compound	symmetry	system	measured	functional	total magnetic moment per atom [μ_B/atom]
intermetallic FeCo3	C2/m, #12	-	-	r²SCAN	2.0
hafnium iron germanide (HfFe6Ge6)	P6/mmm, #191	magnetic moments reversed on every other (0001) plane	-	PBEsol	0.0
ordered VSe0.5Te0.5	C2/m, #12	-	-	PBEsol	0.8
chromium hafnium niobium nitride (CrHf4NbN6)	P-3m1, #164	ε_[0001] = +2.4%, uniaxial	-	PBEsol	0.2
manganese mercury fluoride (Mn2HgF6)	P4_2/mnm, #136	-	-	PBE+U	0.0
manganese antimonide (MnSb)	Cmcm, #63	-	MnSb (phase not stated): saturation moment per atom = 1.75 μB (0 K, absolute saturation)	PBEsol	0.0
Fe3SbO4F3	R32, #155	-	-	PBE+U	0.0
tin rhenium telluride (SnReTe4)	P-6m2, #187	at 3 GPa	-	optB86b-vdW	0.0